LAK ΔSCF on r2SCAN geometries run on amorphous In-Ga-Zn-O (In:Ga:Zn = 2:1:3), metal atom (of those within 4 Å) whose 1s level changes most at interstitial H (charge +1) (remark: not checked against measurements; a learned potential made the glass; most sites include a lasting rearrangement of the glass) finished: 1-standard-deviation spread of the Zn 2p XPS chemical shift over the 13 sites at which that atom is zinc = 0.22 eV
rev-vdW-DF2 run on CH3CH2NHCH3* → CH3CHNHCH3* + H* on Co/Si-terminated CoSi2(110) (remark: not checked against measurements) finished: ΔE of reaction with adsorbates at infinite separation = -0.11 eV
PBEsol ΔSCF on r2SCAN+rVV10 geometries run on bare Rh(111) surface, C atom (in C2H5; bonded to 2 H and C, and to Rh of the surface; one of 2 alike) of the adsorbed product of the step ZnEt* → Zn* + Et* (earlier: ZnEt2 dissociates at its bond to Et), adsorbed at a surface density of 1.01 × 10¹⁴ per cm² (remark: not checked against measurements; the product may have lower forms) finished: C 1s core-level shift vs. C bonded to 3 H and C in gaseous DEZ (adsorbate-free surface work function added) = -2.00 eV
DD-PBE0 on r2SCAN geometries run on interstitial Ni in amorphous HfAl2O5, charge state +2, E_F at midgap, averaged over the lowest-energy site of each cell (remark: not checked against measurements; a learned potential made the glass; the glass settled further in some cells) finished: solution energy relative to an isolated Ni atom = -3.82 eV